First-principles data

single manganese atom on the clean, distorted (100) face of cubic TaN by transition-state theory on r2SCAN+rVV10 with rev-vdW-DF2's prefactor (remark: this method missed its lab check on barriers; the slab's magnetism may be an artefact; a soft, vacancy-free slab, unlike the real crystal; the prefactor is assumed, and may be tenfold off) → rate per path of hopping in the second easiest direction (25 °C) 1.2e+06 s⁻¹, rate per path of hopping in the second easiest direction (100 °C) 2.2e+07 s⁻¹, rate per path of hopping in the second easiest direction (250 °C) 6e+08 s⁻¹, rate per path of hopping in the second easiest direction (400 °C) 3.7e+09 s⁻¹
Al/m-ZrO2(-111) (single adatom, clean surface) by transition-state theory on rev-vdW-DF2 with r2SCAN+rVV10's prefactor (remark: the same calculation in r2SCAN+rVV10 missed its lab check on barriers) → rate per path of hopping in the second easiest direction (25 °C) 0.0011 s⁻¹, rate per path of hopping in the second easiest direction (100 °C) 1.9 s⁻¹, rate per path of hopping in the second easiest direction (250 °C) 8900 s⁻¹, rate per path of hopping in the second easiest direction (400 °C) 970000 s⁻¹
single W atom adsorbed on Rh(110) by transition-state theory on RPBE with PBEsol's prefactor (remark: the same calculation in r2SCAN+rVV10 missed its lab check on barriers; the adatom is metastable, as it's lower once it enters or rearranges the surface) → rate per path of hopping in the second easiest direction (25 °C) 3.9e-24 s⁻¹, rate per path of hopping in the second easiest direction (100 °C) 5.6e-17 s⁻¹, rate per path of hopping in the second easiest direction (250 °C) 8e-09 s⁻¹, rate per path of hopping in the second easiest direction (400 °C) 0.00026 s⁻¹
lone Cl ad-atom directly on GaN(10-10), with no layer in between by transition-state theory on r2SCAN+rVV10 (remark: this method missed its lab check on barriers) → rate per path of hopping in the second easiest direction (25 °C) 4.1e-15 s⁻¹, rate per path of hopping in the second easiest direction (100 °C) 1.2e-09 s⁻¹, rate per path of hopping in the second easiest direction (250 °C) 0.0019 s⁻¹, rate per path of hopping in the second easiest direction (400 °C) 5.2 s⁻¹
single Ru adatom on the Ta_0.75Mg_0.25 top layer of Ta(110) by transition-state theory on PBEsol (remark: not checked against measurements; the search for paths was incomplete; the adatom is metastable, as it's lower once it enters or rearranges the surface; a saddle lies slightly off the traced path; the added element's arrangement is assumed; the prefactor is assumed, and may be tenfold off) → rate per path of hopping in the second easiest direction (25 °C) 9.2e-20 s⁻¹, rate per path of hopping in the second easiest direction (100 °C) 2.9e-13 s⁻¹, rate per path of hopping in the second easiest direction (250 °C) 7.9e-06 s⁻¹, rate per path of hopping in the second easiest direction (400 °C) 0.11 s⁻¹
single Au atom adsorbed on Al(110) by transition-state theory on RPBE with r2SCAN+rVV10's prefactor (remark: the same calculation in r2SCAN+rVV10 missed its lab check on barriers) → rate per path of hopping in the second easiest direction (25 °C) 0.36 s⁻¹, rate per path of hopping in the second easiest direction (100 °C) 140 s⁻¹, rate per path of hopping in the second easiest direction (250 °C) 120000 s⁻¹, rate per path of hopping in the second easiest direction (400 °C) 5.2e+06 s⁻¹
a single Au adatom on Cu(110) under 1.5% of biaxial compression by transition-state theory on RPBE with r2SCAN+rVV10's prefactor (remark: not checked against measurements) → rate per path of hopping in the second easiest direction (25 °C) 1.1 s⁻¹, rate per path of hopping in the second easiest direction (100 °C) 330 s⁻¹, rate per path of hopping in the second easiest direction (250 °C) 220000 s⁻¹, rate per path of hopping in the second easiest direction (400 °C) 7.9e+06 s⁻¹
single Ti atom adsorbed on W(211) by transition-state theory on RPBE with PBEsol's prefactor (remark: the same calculation in r2SCAN+rVV10 missed its lab check on barriers) → rate per path of hopping in the second easiest direction (25 °C) 2.1e-26 s⁻¹, rate per path of hopping in the second easiest direction (100 °C) 1.2e-18 s⁻¹, rate per path of hopping in the second easiest direction (250 °C) 7.9e-10 s⁻¹, rate per path of hopping in the second easiest direction (400 °C) 6.2e-05 s⁻¹
lone Sn ad-atom directly on InAs(110), with no layer in between by transition-state theory on PBEsol with r2SCAN+rVV10's prefactor (remark: the same calculation in r2SCAN+rVV10 missed its lab check on barriers; the adatom is metastable, as it's lower once it enters or rearranges the surface) → rate per path of hopping in the second easiest direction (25 °C) 0.00065 s⁻¹, rate per path of hopping in the second easiest direction (100 °C) 0.79 s⁻¹, rate per path of hopping in the second easiest direction (250 °C) 2600 s⁻¹, rate per path of hopping in the second easiest direction (400 °C) 240000 s⁻¹
single Cl adatom on the bare wurtzite ZnO(10-10) surface by transition-state theory on HSE06//r2SCAN+rVV10 with r2SCAN+rVV10's prefactor (remark: the same calculation in r2SCAN+rVV10 missed its lab check on barriers; the program warned about an electronic state) → rate per path of hopping in the second easiest direction (25 °C) 1.8e+07 s⁻¹, rate per path of hopping in the second easiest direction (100 °C) 2.7e+08 s⁻¹, rate per path of hopping in the second easiest direction (250 °C) 5.9e+09 s⁻¹, rate per path of hopping in the second easiest direction (400 °C) 3.3e+10 s⁻¹
lone H ad-atom directly on RuAl(110), with no layer in between by transition-state theory on rev-vdW-DF2 (remark: the same calculation in r2SCAN+rVV10 missed its lab check on barriers) → rate per path of hopping in the second easiest direction (25 °C) 110 s⁻¹, rate per path of hopping in the second easiest direction (100 °C) 18000 s⁻¹, rate per path of hopping in the second easiest direction (250 °C) 6.5e+06 s⁻¹, rate per path of hopping in the second easiest direction (400 °C) 1.7e+08 s⁻¹